First-principles data

rutile IrO2, under uniaxial strain of -1.5% in the [001] direction / PBEsol / resistivity at 300 K: 8.0 μΩ cm [measured: unstrained IrO2 (rutile, P42/mnm): resistivity = 49 μΩ cm (300 K)]
BaAgZn2Ga in Imm2, 2 GPa / PBEsol / lowest optical phonon at the zone centre (negative if imaginary): 36.47 cm⁻¹